DFT results

Task: estimate the r2SCAN meta-GGA result for Co<sub>4</sub>RhPt<sub>3</sub> (P4/mmm, no. 123).
Answer: E<sub>f</sub> -0.10 eV atom⁻¹

Q: What does r2SCAN meta-GGA give for Hf<sub>5</sub>Fe<sub>2</sub>Cu (P3m1, no. 156)?
A: The E<sub>f</sub> is -0.10 eV atom⁻¹.

Q: What does r2SCAN meta-GGA give for TaMoO<sub>4</sub> (P-1, no. 2)?
A: The E<sub>f</sub> is -2.57 eV atom⁻¹.

Task: estimate the r2SCAN+rVV10 result for Zn<sub>2</sub>Al<sub>2</sub>PN<sub>5</sub> (P1, no. 1).
Answer: E<sub>f</sub> -1.05 eV atom⁻¹

Q: What does r2SCAN meta-GGA give for Na3BI6 (C2/m)?
A: The E<sub>f</sub> is -0.90 eV atom⁻¹.

Q: What does r2SCAN meta-GGA give for HfMnZn2 (P63/mmc)?
A: The E<sub>f</sub> is -0.23 eV atom⁻¹.

Q: What does r2SCAN+rVV10 give for Ag<sub>4</sub>ZnS<sub>3</sub> (R-3m, no. 166)?
A: The E<sub>f</sub> is -0.11 eV atom⁻¹.

Q: What does r2SCAN+U give for NaMn<sub>4</sub>FeW<sub>2</sub>O<sub>12</sub> (P1, no. 1)?
A: The E<sub>f</sub> is -2.09 eV atom⁻¹.

Task: estimate the r2SCAN+rVV10 result for TiSiOF<sub>6</sub> (P2<sub>1</sub>, no. 4).
Answer: E<sub>f</sub> -3.49 eV atom⁻¹

Task: estimate the r2SCAN meta-GGA result for Pd3V2Se8 (Pbam).
Answer: E<sub>f</sub> -0.59 eV atom⁻¹

Task: estimate the r2SCAN meta-GGA result for CaCdSe2 (Pmn21).
Answer: E<sub>f</sub> -1.52 eV atom⁻¹

Task: estimate the r2SCAN meta-GGA result for Ca<sub>4</sub>VO<sub>5</sub> (R-3m, no. 166).
Answer: E<sub>f</sub> -3.00 eV atom⁻¹

Q: What does DFT (PBEsol) give for Nb<sub>2</sub>Mn<sub>4</sub>Si<sub>5</sub> (Ibam, no. 72)?
A: The E<sub>f</sub> is -0.59 eV atom⁻¹.

Q: What does r2SCAN+U give for Cu<sub>3</sub>WO<sub>5</sub> (P2<sub>1</sub>/m, no. 11)?
A: The E<sub>f</sub> is -1.21 eV atom⁻¹.

Q: What does r2SCAN+U give for YCrSbO6 (Cc)?
A: The E<sub>f</sub> is -2.47 eV atom⁻¹.

Q: What does r2SCAN meta-GGA give for NiMoO3 (Cmcm)?
A: The E<sub>f</sub> is -1.69 eV atom⁻¹.

Task: estimate the r2SCAN+U+rVV10 result for Ni<sub>2</sub>Fe<sub>10</sub>O<sub>15</sub>(SeO<sub>3</sub>)<sub>2</sub> (P321, no. 150).
Answer: E<sub>f</sub> -1.51 eV atom⁻¹

Task: estimate the r2SCAN meta-GGA result for Zn2InN (Pmm2).
Answer: E<sub>f</sub> 0.02 eV atom⁻¹

Q: What does r2SCAN meta-GGA give for MnCo2CuInSi (P4/nmm)?
A: The E<sub>f</sub> is -0.12 eV atom⁻¹.

Q: What does r2SCAN meta-GGA give for Mn4RuOsZn2C (Pmmm)?
A: The E<sub>f</sub> is -0.03 eV atom⁻¹.

Task: estimate the r2SCAN meta-GGA result for Rh(BF<sub>4</sub>)F<sub>2</sub> (P-1, no. 2).
Answer: E<sub>f</sub> -2.38 eV atom⁻¹

Task: estimate the r2SCAN+rVV10 result for V9Si8O23F4 (P-1).
Answer: E<sub>f</sub> -2.81 eV atom⁻¹

Q: What does r2SCAN meta-GGA give for YScMnNiIr (P21/m)?
A: The E<sub>f</sub> is -0.60 eV atom⁻¹.

Q: What does r2SCAN+rVV10 give for Mg<sub>3</sub>NTe<sub>2</sub> (P-3m1, no. 164)?
A: The E<sub>f</sub> is -0.65 eV atom⁻¹.

Q: What does r2SCAN meta-GGA give for BaGa<sub>2</sub>MoS<sub>6</sub> (P2<sub>1</sub>, no. 4)?
A: The E<sub>f</sub> is -1.22 eV atom⁻¹.

Q: What does r2SCAN+rVV10 give for CoAl<sub>2</sub>Se<sub>4</sub> (P-42m, no. 111)?
A: The E<sub>f</sub> is -0.69 eV atom⁻¹.

Q: What does r2SCAN meta-GGA give for Cu<sub>2</sub>NbO<sub>4</sub>F (C2, no. 5)?
A: The E<sub>f</sub> is -1.89 eV atom⁻¹.

Task: estimate the r2SCAN meta-GGA result for platinum digermanide (Fm-3m, no. 225) (NM calculation).
Answer: E<sub>f</sub> -0.27 eV atom⁻¹

Q: What does r2SCAN meta-GGA give for Pb<sub>2</sub>Ni<sub>2</sub>O<sub>7</sub> (Fd-3m, no. 227) (NM calculation)?
A: The E<sub>f</sub> is -0.90 eV atom⁻¹.

Task: estimate the r2SCAN+rVV10 result for Ti<sub>3</sub>S<sub>4</sub>F (C2/m, no. 12).
Answer: E<sub>f</sub> -1.90 eV atom⁻¹

Task: estimate the r2SCAN meta-GGA result for Zr<sub>2</sub>(CN<sub>2</sub>)N<sub>2</sub> (P2<sub>1</sub>/c, no. 14).
Answer: E<sub>f</sub> -1.19 eV atom⁻¹

Task: estimate the r2SCAN+rVV10 result for β-tin selenide.
Answer: E<sub>f</sub> -0.46 eV atom⁻¹
Experiment gives SnSe (Cmcm) a formation enthalpy of -94.5 kJ/mol (β, 298 K).